Computed values

crystal & case & functional & remark & polarization switching barrier [meV per formula unit] \\
\hline
magnesium-doped wurtzite ZnO (50% of cation sites) & (0001) thin film, 0% epitaxial strain, one Zn24Mg24O48 SQS supercell, lowest unconstrained path found for ferroelectric switching of 48 f.u. & HSE06 on r2SCAN+rVV10 geometries & not checked against measurements & 50.6 \\